Cu3SbSe4 (I-42m, No. 121) (+2% uniaxial strain along [001]) was studied in OFR2, where its density of states within about 0.2 eV of the Fermi energy equals 0.328 states/eV per atom, its strain energy equals 0.950 meV/atom and its σ_uniaxial (tensile > 0) equals 0.814 GPa.
LaZnGa (Imma) was studied in r²SCAN, where its density of states within about 0.2 eV of the Fermi energy equals 0.465 states/eV per atom and its energy relative to the Imm2 phase equals 77.64 meV/atom.
Ce2GeCl2 (P-3m1, No. 164) (at 4 GPa) was studied in PBEsol+SOC, where its density of states within about 0.2 eV of the Fermi energy equals 2.938 states/eV per atom, its maximum spin magnetic moment on a single atom equals 0.737 μB and its maximum absolute local orbital moment equals 0.695 μB.
Ir2NiCuAl4 (Amm2, No. 38) was studied in vdW-DF3-opt1, where its density of states within about 0.2 eV of the Fermi energy equals 0.316 states/eV per atom.
Cs2NaZnF6 (Fm-3m) was studied in HSE06 (remark: doubtful: the average over energy may be far from the value at the Fermi level itself, and can even change the other way), where its density of states within about 0.2 eV of the Fermi energy equals 0.850 states/eV per atom.
Cr2Mn3Al (P4/mmm) (at 2.5 GPa) was studied in rMS-RPBEl, where its density of states within about 0.2 eV of the Fermi energy equals 0.478 states/eV per atom.
Mn4Pt2CuAg (C222, No. 21) (+2% biaxial strain in the (001) plane) was studied in HSE06, where its density of states within about 0.2 eV of the Fermi energy equals 0.291 states/eV per atom, its spin polarization near EF equals -0.77 % and its maximum spin magnetic moment on a single atom equals 4.322 μB.
Hf3S2Se2Te2 (P3m1, No. 156) (+1.8% shear strain between [1-100] and [0001]) was studied in HSE06+D3(BJ), where its density of states within about 0.2 eV of the Fermi energy equals 0.084 states/eV per atom.
Within SCAN+rVV10, YAgCd (C2/m, No. 12) is found to have a density of states within about 0.2 eV of the Fermi energy of 0.515 states/eV per atom.
LiPt4Ni2Pd2 (Imm2) was studied in HSE06, where its density of states within about 0.2 eV of the Fermi energy equals 0.363 states/eV per atom, its spin polarization near EF equals -7.36 % and its maximum spin magnetic moment on a single atom equals 1.461 μB.
Mn3N (P6322) (-0.8% biaxial strain in the (10-10) plane) was studied in r²SCAN (remark: doubtful: the average over energy may be far from the value at the Fermi level itself, and can even change the other way), where its density of states within about 0.2 eV of the Fermi energy equals 0.362 states/eV per atom and its spin polarization near EF equals 11.79 %.
Within PBEsol, WMoIr2Ru4 (Amm2, No. 38) (on the lattice of WMoIr2Co4) is found to have a density of states within about 0.2 eV of the Fermi energy of 0.562 states/eV per atom.
Within SCAN, Sn2S3Te (P3m1) (+1.5% uniaxial strain along [1-100]) is found to have a density of states within about 0.2 eV of the Fermi energy of 0.235 states/eV per atom.
RuTi2O6 (P312, No. 149) (-0.75% biaxial strain in the (0001) plane) was studied in PBEsol, where its density of states within about 0.2 eV of the Fermi energy equals 0.415 states/eV per atom, its spin polarization near EF equals -41.59 %, its maximum spin magnetic moment on a single atom equals 1.141 μB, its strain energy equals 1.346 meV/atom and its average in-plane stress (tensile positive) equals -2.564 GPa.
D022 zirconium trialuminide was studied in r²SCAN, where its density of states within about 0.2 eV of the Fermi energy equals 0.320 states/eV per atom, its mean Fermi speed equals 6.405 10⁵ m/s, its GH equals 90.93 GPa, its VRH Young's modulus equals 213.9 GPa, its elastic constant C11 equals 200.4 GPa and its elastic constant C12 equals 91.97 GPa. Measurements on ZrAl3 (phase not stated) find a Young's modulus of 196 GPa (phase of the measured sample not explicitly stated).
Hf2MnNi3 (R-3m, No. 166) was studied in PBEsol, where its density of states within about 0.2 eV of the Fermi energy equals 0.874 states/eV per atom, its spin polarization near EF equals -35.11 % and its maximum spin magnetic moment on a single atom equals 2.235 μB.
BaMoSe3 (P63/mmc, No. 194) was studied in optPBE-vdW (remark: doubtful), where its density of states within about 0.2 eV of the Fermi energy equals 0.445 states/eV per atom.
Within r²SCAN, Sc2Sn (P4/nmm, No. 129) is found to have a density of states within about 0.2 eV of the Fermi energy of 0.624 states/eV per atom.
Within BEEF-vdW, ordered Hf3Al0.5Ga0.5 (P-6m2, No. 187) is found to have a density of states within about 0.2 eV of the Fermi energy of 0.778 states/eV per atom.
BaAlTe2F (P4/mmm) (on the lattice of BaScTe2F) was studied in PBEsol, where its density of states within about 0.2 eV of the Fermi energy equals 0.268 states/eV per atom, its GH equals 25.33 GPa, its VRH Young's modulus equals 61.98 GPa, its elastic constant C11 equals 70.34 GPa, its elastic constant C12 equals 19.74 GPa and its elastic constant C13 equals 23.43 GPa.
Within MS2, CaAu4P2 (Cmmm, No. 65) is found to have a density of states within about 0.2 eV of the Fermi energy of 0.207 states/eV per atom.
Sr2Ag2PSb (P-6m2, No. 187) (at 2 GPa) was studied in AM05, where its density of states within about 0.2 eV of the Fermi energy equals 0.053 states/eV per atom.
Within r2SCAN-L, InNbS3 (P21/m, No. 11) (-1% biaxial strain in the (100) plane) is found to have a density of states within about 0.2 eV of the Fermi energy of 0.207 states/eV per atom.
quaternary Heusler CrFeCoGe (F-43m, No. 216) (+1.6% biaxial strain in the (001) plane) was studied in SCAN+rVV10 (remark: doubtful: the cells may be in different spin or electronic states, so their differences needn't come from the stated change), where its density of states within about 0.2 eV of the Fermi energy equals 0.446 states/eV per atom, its mean Fermi speed equals 2.067 10⁵ m/s, its spin polarization near EF equals 99.34 % and its maximum spin magnetic moment on a single atom equals 2.301 μB.
Within r2SCAN+D3(BJ), 1T-ZrTe2 (P-3m1) (+3.6% shear strain between [11-20] and [1-100]) is found to have a density of states within about 0.2 eV of the Fermi energy of 0.227 states/eV per atom, a mean Fermi speed of 4.016 10⁵ m/s, a strain energy of 3.957 meV/atom and a shearing stress (τ) of 1.132 GPa.
Within LAK, Ta2W3 (R-3m) (-1.5% uniaxial strain along [0001]) is found to have a density of states within about 0.2 eV of the Fermi energy of 0.549 states/eV per atom.
Within SCAN, Mn6BSi2 (P-62m, No. 189) (spins alternating (0001) planes) is found to have a density of states within about 0.2 eV of the Fermi energy of 0.497 states/eV per atom, a spin polarization near EF of 88.18 %, a maximum spin magnetic moment on a single atom of 3.244 μB and an E − EFM (FM-initialized reference) of 24.66 meV per Mn atom.
Bi2Se2Te (I4/mmm) was studied in LDA, where its density of states within about 0.2 eV of the Fermi energy equals 0.350 states/eV per atom.
face-centered cubic tantalum was studied in optB88-vdW, where its density of states within about 0.2 eV of the Fermi energy equals 1.225 states/eV per atom and its mean Fermi speed equals 5.631 10⁵ m/s.
ZrW2HfC4 (C2/m, No. 12) (on the lattice of ZrW2TiC4) was studied in r²SCAN, where its density of states within about 0.2 eV of the Fermi energy equals 0.262 states/eV per atom.
V5Ge (Cmmm, No. 65) (+1.5% biaxial strain in the (100) plane) was studied in mBEEF, where its density of states within about 0.2 eV of the Fermi energy equals 0.891 states/eV per atom.
LuAlSi2 (P-3m1, No. 164) was studied in HSE06, where its density of states within about 0.2 eV of the Fermi energy equals 0.276 states/eV per atom.